DFT results

We ran r2SCAN+rVV10 on r2SCAN geometries on (111) cleavage through a layer of substitutional Re on Rh sites in cubic elemental rhodium (space group Fm$\bar{3}$m) (4.0 Re per nm² or 1 per 4 primitive cells of the plane, neutral cell, cut between atomic planes 2.19 Å apart) (remark: not checked against measurements; r2SCAN probably overstates the clean faces' magnetism) and found that its change in unrelaxed cleavage energy per Re atom with respect to the pristine crystal is 0.69 eV, its peak cohesive stress in unrelaxed cleavage, approximated by the stress at r2SCAN's peak-stress opening is 40.2 GPa and its estimated change in peak cohesive stress (σ$_{max}$ − σ$_{max}$,pure)/σ$_{max}$,pure at the r2SCAN peak-traction opening is 8.3 %.